Calculated properties

## LaPdBi (space group F-43m)
r2SCAN+rVV10 shifted to the HSE06 gap results
n_∞: 4.19
ε_inf: 17.6
real part of the complex refractive index at 589 nm: 4.03
direct absorption edge (α = 1 μm⁻¹): 1.01 eV
theoretical optical absorption onset relative to E_g: 0.54 eV
direct absorption edge (α = 10 μm⁻¹): 1.36 eV

## strontium gallium germanide (Sr2Ga5Ge3) (space group No. 115)
r2SCAN meta-GGA results
theoretical energy band gap: 0.00 eV

## Ba3Mg3In8 intermetallic (space group No. 71)
r2SCAN meta-GGA results
mean atoms-in-molecules (AIM) basin volume for Ba: 28.9 Å³
mean atoms-in-molecules (AIM) basin volume for Mg: 14.7 Å³
mean atoms-in-molecules (AIM) basin volume for In: 34.9 Å³

## samarium ruthenium germanide (SmRuGe) (space group No. 129)
r2SCAN meta-GGA results
C_abs/V of a small sphere in water (400–700 nm): 16 μm²/μm³
C_abs/V of a small sphere in water (700–1350 nm): 6.6 μm²/μm³

## potassium rhodium oxide (KRhO2) (space group No. 166)
r2SCAN meta-GGA results
CBM effective mass: 1.30 m0

## KPbMnBr5 (space group C2/c)
r2SCAN+U+rVV10 results
nearest-neighbour Mn–Br distance: 2.50 angstrom
nearest-neighbour Pb–Br distance: 2.92 angstrom
nearest-neighbour K–Br distance: 3.20 angstrom

## Sc3TiAl4 intermetallic (space group No. 123)
r2SCAN meta-GGA results
mean ε2 over 800–2500 nm (interband only, no Drude term): 25

## rubidium potassium uranium oxide (RbKUO4) (space group No. 107)
r2SCAN meta-GGA results
density of states effective mass for electrons: 35 m0
effective DOS N_c (T = 300 K): 5.3e+21 cm^-3
splitting between the lowest and second-lowest conduction bands: 0.10 eV
hole effective mass m_h*: 4.2 m0
valence band DOS mass: 3.8 m0
effective density of states at the valence band edge at 300 K: 1.9e+20 cm^-3